Simulation summary

When a surface Ru atom (bonded to 9 Ru, and to C of the adsorbate; 1.2 Å below the adsorbate-free surface's top heavy atom) beside intact adsorbed HCHO on O-precovered Ru(0001) (0.25 ML, hcp sites, 2×2) (coverage 0.99 per nm²) is calculated with r2SCAN on r2SCAN+rVV10 geometries, the net Bader charge of the ruthenium atom in the ground state is 0.11 e and the final-state Bader charge of Ru, including the core-hole charge is -0.22 e.